Calculated properties

Formula	Symmetry	System	Theory	Remark	Result	experiment
tetragonal MnSnAl	P42/mmc	-	PBEsol+SOC	-	density of states N(E) averaged over approximately E_F ± 0.2 eV 0.676 states/eV per atom; maximum local spin moment 1.648 μB; magnitude of the largest atomic orbital magnetic moment 0.033 μB	-
hexagonal MoN2	P-6m2	-3% equibiaxial strain in (0001)	r2SCAN meta-GGA	-	computed minimum direct energy gap 1.323 eV	-
orthorhombic ordered NbAs0.125P0.875	Cmm2	-0.8% equibiaxial strain in (010)	HSE06 hybrid DFT	-	volume 16 Å³ per atom	-
monoclinic CsGaBr3	C2/m	-	HSE06 hybrid DFT	-	computed electronic band gap 4.0 eV	-
SnPbSeTe	Pmc21	-	HSEsol	-	computed electronic band gap 0.7 eV	-
hexagonal BaCu2Al	P63/mmc	-	HSE06 hybrid DFT	-	density of states N(E) averaged over approximately E_F ± 0.2 eV 0.479 states/eV per atom	-
orthorhombic SrCaZr2O6	Imm2	-	DFT-LDA	-	computed minimum direct energy gap 3.690 eV	-
tetragonal NaCa3Zn2	P4mm	-	r2SCAN meta-GGA	-	bulk modulus B_0 20 GPa	-
CaSe	P63/mmc	-	r2SCAN meta-GGA	-	computed minimum direct energy gap 2.922 eV	CaSe (NaCl structure, Fm-3m): smallest direct gap 4.9 eV (2 K, at X)
tetragonal Ca3AgSn2	P4/mmm	-	WC	-	density of states N(E) averaged over approximately E_F ± 0.2 eV 0.481 states/eV per atom	-
monoclinic Y3LuO8	Cm	-	MACE-MPA-0 (machine-learned potential)	-	enthalpy of formation -3.1 eV atom⁻¹	-
1T-NbS2	P-3m1	-	rSCAN	-	density of states N(E) averaged over approximately E_F ± 0.4 eV 0.514 states/eV per atom	-
monoclinic HfSnSe4	C2/m	-	r²SCAN+rVV10	-	enthalpy of formation -0.9 eV atom⁻¹	-
cubic TaAgCo4	F-43m	-	DFT (PBEsol)	-	frequency of the lowest Γ-point optical mode (negative values denote imaginary frequencies) 137.1 cm⁻¹	-
cubic BaMg3O4	Pm-3m	-	vdW-DF2	doubtful: the gap is so narrow that the bands may be inverted	average electron effective mass 0.19 m0	-
monoclinic Tl3TeBr	C2/m	fixed Tl3TeCl cell	rVV10	without LO-TO splitting	highest Γ-point phonon frequency 107 cm⁻¹	-